* K3Cu3Sb2 (space group R-3m), temperature: 300, doping: 20: a constant relaxation time in r²SCAN with spin-orbit coupling CRTA Seebeck coefficient α at an n-type carrier density of 10²⁰ cm⁻³ and 300 K -146 μV K⁻¹, CRTA Seebeck coefficient α at a p-type carrier density of 10²⁰ cm⁻³ and 300 K 286 μV K⁻¹
* RbNaIn2Te4 (space group I422), temperature: 300, doping: 20: a constant relaxation time in r²SCAN with spin-orbit coupling CRTA Seebeck coefficient α at an n-type carrier density of 10²⁰ cm⁻³ and 300 K -51 μV K⁻¹, CRTA Seebeck coefficient α at a p-type carrier density of 10²⁰ cm⁻³ and 300 K 194 μV K⁻¹
* Cs4Sn3Br12 (space group R-3m), temperature: 300, doping: 20: a constant relaxation time in r²SCAN with spin-orbit coupling CRTA Seebeck coefficient α at an n-type carrier density of 10²⁰ cm⁻³ and 300 K -121 μV K⁻¹, CRTA Seebeck coefficient α at a p-type carrier density of 10²⁰ cm⁻³ and 300 K 220 μV K⁻¹
* GaAl2P3 (space group P-4m2), temperature: 300, doping: 20: a constant relaxation time in r²SCAN with spin-orbit coupling CRTA Seebeck coefficient α at an n-type carrier density of 10²⁰ cm⁻³ and 300 K -108 μV K⁻¹, CRTA Seebeck coefficient α at a p-type carrier density of 10²⁰ cm⁻³ and 300 K 179 μV K⁻¹
* Sb2Te2Se (space group R3m), temperature: 300, doping: 20: a constant relaxation time in r²SCAN with spin-orbit coupling CRTA Seebeck coefficient α at an n-type carrier density of 10²⁰ cm⁻³ and 300 K -38 μV K⁻¹, CRTA Seebeck coefficient α at a p-type carrier density of 10²⁰ cm⁻³ and 300 K 115 μV K⁻¹
* Cs2SrPbSn3 (space group P21/m), temperature: 300, doping: 20: a constant relaxation time in r²SCAN with spin-orbit coupling CRTA Seebeck coefficient α at an n-type carrier density of 10²⁰ cm⁻³ and 300 K -213 μV K⁻¹, CRTA Seebeck coefficient α at a p-type carrier density of 10²⁰ cm⁻³ and 300 K 164 μV K⁻¹
* LiZrIrSn (space group F-43m), temperature: 300, doping: 20: a constant relaxation time in r²SCAN CRTA Seebeck coefficient α at an n-type carrier density of 10²⁰ cm⁻³ and 300 K -335 μV K⁻¹, CRTA Seebeck coefficient α at a p-type carrier density of 10²⁰ cm⁻³ and 300 K 254 μV K⁻¹
* Cs2PdBi2 (space group Cmcm), temperature: 300, doping: 20: a constant relaxation time in r²SCAN with spin-orbit coupling CRTA Seebeck coefficient α at an n-type carrier density of 10²⁰ cm⁻³ and 300 K -252 μV K⁻¹, CRTA Seebeck coefficient α at a p-type carrier density of 10²⁰ cm⁻³ and 300 K 257 μV K⁻¹